crystal, symmetry, method, formation energy [eV per atom]
tetragonal SrCuF4, "I41/a, #88", DFT (r2SCAN), -2.98
K2NaNpF6, P21/c, r2SCAN+U, -3.39
Na2CuMnO4, P2/m, r2SCAN+U, -1.58
orthorhombic La2NCl2F, "Ibam, #72", DFT (r2SCAN), -2.96
C4H12CoN2O6S2, P21/c, r2SCAN+rVV10, -0.62
Ba2IrGe2, C2/m, DFT (r2SCAN), -0.61
monoclinic KNiOs2O8, "C2/m, #12", r2SCAN+U, -1.27
tetragonal BaPr2CoS5, "I4/mcm, #140", DFT (r2SCAN), -2.00
LaCoAl4Si2, P4/mmm, DFT (r2SCAN), -0.49
tetragonal SrCa4La, "P4/mmm, #123", DFT (r2SCAN), 0.04
orthorhombic TlInMo2O8, "Pnma, #62", DFT (r2SCAN), -1.96
monoclinic KMnPSe5, "C2/m, #12", r2SCAN+rVV10, -0.62
orthorhombic Pd2Cu2Au7, "Immm, #71", DFT (r2SCAN), -0.01
orthorhombic GeP3 (germanium triphosphide), "Pmm2, #25", DFT (r2SCAN), 0.12
PdCu9Au2, P4/mmm, DFT (r2SCAN), -0.07
Ba3NdRu2O9, P63/mmc, DFT (r2SCAN), -2.45